## Ta$_2$Sr$_3$Ba$_3$N$_6$ in #6
PET-MAD-S 1.6+D3(BJ) (machine-learned potential) results
remark: doubtful: the cell and its end members may not have kept one structure
E$_{mix}$ (ref. Sr$_3$TaN$_3$ and Ba$_3$TaN$_3$, both Cmcm): 24.58 meV per atom

## Ba5SrTa2N6 in Amm2
SG4 results
remark: doubtful: it includes the strain energy of another functional's geometry
E$_{mix}$ (ref. Sr$_3$TaN$_3$ and Ba$_3$TaN$_3$, both Cmcm): 11.31 meV per atom